First-principles data

CaIrInGa2Al (001) (Pmma, No. 51), film 7.1 angstroms in thickness by DFT-PBEsol => E_surf 1.09 J m⁻²
La2CoZnBi (P4/mmm, No. 123), Mg(Zn), 1 out of 6 by DFT-r2SCAN (remark: doubtful: it includes the strain energy of another functional's geometry) => substitution energy 0.29 eV
RbHS (Cmcm), neutral Rb vacancy, 24-atom cell by MS0 => net spin magnetisation per cell 0.999 Bohr magnetons, max. atomic spin moment m_s 0.086 Bohr magnetons
MnRh3Ga2 (P-3m1, No. 164), neutral Mn(Rh) (next to 6 Ga and 2 Mn), pure-element reservoirs, 36-atom supercell by SevenNet-l3i5 (machine-learned potential) => energy of formation 0.75 eV
TiRuRhZn (110) (P4mm, No. 99), film 8.6 angstroms in thickness by DFT-PBEsol => E_surf 2.31 J m⁻²
K2LiGaAs2 (110) (Cmce, No. 64), film 14.4 angstroms in thickness by HISS => E_vac − E_CBM 2.03 eV
W4Ni9 (R-3m) by r2SCAN+rVV10 => average DOS within approximately ±0.4 eV of the Fermi level 1.089 states/eV per atom
La2CoAuC (P4/mmm, No. 123) by DFT-PBEsol => C33 289.8 GPa, C44 23.68 GPa, Poisson's ratio ν_H in the Hill approximation 0.325, longitudinal acoustic velocity (polycrystalline average) 4.219 km s⁻¹, polycrystalline shear wave velocity 2.147 km s⁻¹, Θ_D (elastic) 262.9 K
Ti2ZrNi4Si4 (Immm, No. 71) by DFT-r2SCAN => Voigt–Reuss–Hill shear modulus 116.4 GPa, VRH-averaged elastic modulus E 289.1 GPa, Poisson's ratio ν_H in the Hill approximation 0.242, longitudinal acoustic velocity (polycrystalline average) 7.472 km s⁻¹, polycrystalline shear wave velocity 4.362 km s⁻¹, Θ_D (elastic) 609.8 K
Au6In2Bi3Sb (Pm, No. 6) by DFT-HSE06 => average DOS within approximately ±0.4 eV of the Fermi level 0.313 states/eV per atom
Ti3SnO8 (P2, No. 3), F(O) (site 2 of 4), 1 out of 32 by DFT-PBEsol => substitution energy -0.22 eV
Ni3Sn4 (R-3m), neutral Sn vacancy (10-fold site), 28-atom cell by DFT-PBEsol => average DOS within approximately ±0.4 eV of the Fermi level 0.456 states/eV per atom
TaNbWAl9 (Fmm2), neutral Ta-on-Al antisite (next to 8 Al, 1 Nb, 1 Ta and 2 W), 36-atom cell, from the pure elements by PET-OMAD-S (machine-learned potential) => energy of formation 0.86 eV
MoCo2 (001) (Cmcm, No. 63), film 8.2 angstroms in thickness by DFT-HSE06 (remark: doubtful: it includes the strain energy of another functional's geometry) => E_surf 0.38 J m⁻²
La2RhSn4 (110) (Amm2, No. 38), film 8.1 angstroms in thickness by optB88-vdW (remark: doubtful: it includes the strain energy of another functional's geometry) => E_surf 0.98 J m⁻²
ZrZnInAl (Pmmm), neutral In vacancy, 32-atom cell, from the pure elements by DFT-r2SCAN => energy of formation 1.46 eV
Ba6Pt2Au (P-31m, No. 162) by r2SCAN+SOC => average DOS within approximately ±0.4 eV of the Fermi level 0.671 states/eV per atom
Mo2Zn (10-10) (P-3m1, No. 164), film 11.5 angstroms in thickness by DFT-r2SCAN => average DOS within approximately ±0.2 eV of the Fermi level 0.730 states/eV per atom
Ba2PtSi (R3m), neutral Si vacancy, 28-atom cell, from the pure elements by DFT-r2SCAN => energy of formation 1.36 eV
La2CrGa6 (Fm-3m, No. 225), neutral Va(La), 36-atom supercell by PBEsol+DMFT (remark: not the ground state) => maximum long-time d-shell magnetic moment in the paramagnetic phase 1.984 Bohr magnetons, largest instantaneous d-shell moment m_inst 2.755 Bohr magnetons
Sn2HfSiO6 (R3, No. 146), ultrathin sheet, 4-layer stack by DFT (LDA) (remark: doubtful) => ionization potential 4.66 eV
hexagonal gadolinium trihydride (P-3c1, No. 165), neutral Va(H) (9-fold site), 24-atom supercell by DFT-PBEsol (remark: doubtful) => spin polarisation in the vicinity of the Fermi level -46.28 %
Ti2Si3 (P6_3/mmc, No. 194), W(Ti), 1 out of 16 by AM05 (remark: doubtful: it includes the strain energy of another functional's geometry) => substitution energy 1.13 eV
Mg4LaY (F-43m), Hf substituting for Y, 1 in 8 by DFT-PBEsol => substitution energy 1.47 eV